Simulation summary

## K3NaNi2Cl9 (space group P-3m1)
r2SCAN+U results
magnetisation μ0M: 0.097 T
Fermi-level spin polarization: 79 %

## BaAlNbO5 (space group C2/c)
DFT (r2SCAN) results
remark: elastically unstable
elastic stiffness C11: 208 GPa
elastic stiffness C12: 70.8 GPa
elastic stiffness C13: 87.5 GPa
elastic stiffness C22: 280 GPa
elastic stiffness C23: 90.4 GPa
elastic stiffness C33: 239 GPa

## SrPtSeO6 (space group P312)
DFT (r2SCAN) results
theoretical minimum direct energy gap: 2.73 eV
theoretical electronic band gap Eg with SOC included: 2.49 eV

## Ti3FeAl3Si2 (space group P-62m)
DFT (r2SCAN) results
volume per atom: 14.7 A^3/atom

## BaPdBi (space group P-6m2)
r2SCAN+rVV10 results
interband part of Im ε(ω) at a photon energy of 0.5 eV: 4.4
interband part of Im ε(ω) at a photon energy of 0.75 eV: 6.4
interband part of Im ε(ω) at a photon energy of 1 eV: 26
interband part of Im ε(ω) at a photon energy of 1.25 eV: 6.6
interband part of Im ε(ω) at a photon energy of 1.5 eV: 2.0
interband part of Im ε(ω) at a photon energy of 2 eV: 12

## Sc6PtP2Se3 (space group C2/m)
DFT (r2SCAN) results
plasma frequency: 2.70 eV
Fermi velocity vF (rms): 3.34 ×10⁵ m/s
ρλ: 24.3 ×10⁻¹⁶ Ω m²
ωp,min: 2.13 eV
plasma frequency along the direction where it is highest: 3.01 eV
resistivity × MFP along the best axis: 21.2 ×10⁻¹⁶ Ω m²

## Ti4Au2Ga5 (space group P2/m)
DFT (r2SCAN) results
plasma frequency: 2.61 eV
Fermi velocity vF (rms): 3.18 ×10⁵ m/s
ρλ: 25.3 ×10⁻¹⁶ Ω m²
ωp,min: 1.57 eV
plasma frequency along the direction where it is highest: 3.77 eV
resistivity × MFP along the best axis: 12.9 ×10⁻¹⁶ Ω m²

## ErCo3Si2 (space group Imma)
DFT (r2SCAN) results
main component Vzz of the EFG tensor at Si: -3.33 ×10²¹ V/m²
Si quadrupolar asymmetry parameter ηQ: 0.55

## ZrTi4Co (space group C2/m)
DFT (r2SCAN) results
magnetization M: 0.00 μB per atom

## Ca2CoWO6 (space group R3)
r2SCAN+U results
compression modulus: 134 GPa

## MgZnGa (space group C2/m)
DFT (r2SCAN) results
wavelength of the dip in R(λ): 720 nm
R at the reflectance dip: 66 %

## MgTiRhIn (space group P4mm)
DFT (r2SCAN) results
magnitude of CQ(In): 5.97 MHz
highest-frequency In NQR line: 0.996 MHz

## MoPt3Si4 (space group Pnma)
DFT (r2SCAN) results
lightness (L*): 72
a*: 2
CIELAB b* (+ yellow, − blue): -1
chroma (C*ab): 2

## In3Ga9Al2 (space group Immm)
DFT (r2SCAN) results
number of electrons in occupied 4p states per Ga atom: 2.0
Ga 4p-band center vs. EF (occupied states): -3.99 eV
number of electrons in occupied 3p states per Al atom: 1.9
Al 3p-band center vs. EF (occupied states): -4.54 eV

## FeAl3Si2 (space group I4cm)
DFT (r2SCAN) results
ΔEf: -0.13 eV/atom

## KTl(HF2)2 (space group I422)
DFT (r2SCAN) results
elastic stiffness C11: 46.3 GPa
elastic stiffness C12: 27.4 GPa
elastic stiffness C13: 21.8 GPa
elastic stiffness C33: 52.5 GPa
elastic stiffness C44: 6.6 GPa
elastic stiffness C66: 17.7 GPa